crystal; space group; system; experiment; method; remark; result
Ca3AlN; Pm-3m; -; -; PBEsol; -; resistivity ρ at 300 K 31.9 μΩ·cm
Hf₂VPt; P4/mmm; -; -; LDA; -; formation energy per atom -0.53 eV/atom
La₂S₃ (lanthanum sesquisulfide); Pnma; -; formation enthalpy = -1184.1 kJ/mol, or -2.4545 eV/atom (rhomb, 298 K); r2SCAN; -; formation energy per atom -2.54 eV/atom
WO3; P-421m; -0.75% biaxial strain in the (001) plane; unstrained WO3 (phase not stated): band gap = 2.8 eV (indirect, approximate); PBEsol; doubtful: the cell's symmetry or starting geometry may have kept it from a lower structure; calculated electronic band gap 0.56 eV
K₂Li₂HfSe₄; C2/m; -; -; r2SCAN; -; calculated electronic band gap 1.41 eV
Ag₃Hg₂In₃Te₈; P-4; -; -; r2SCAN; without LO-TO splitting; highest Γ-point phonon frequency 169 cm-1
TlMgAlI₂Br₄; C2; -; -; r2SCAN; -; "lowest optical phonon frequency at Γ (imaginary shown as negative) 29.90 cm-1; mean electronic dielectric constant ε∞ 3.742; directionally averaged long-wavelength refractive index 1.934"
ordered Sc₀.₅In₀.₂₅Ga₀.₂₅N; R3m; -; -; DD-r2SCANH; -; calculated minimum direct band gap 2.561 eV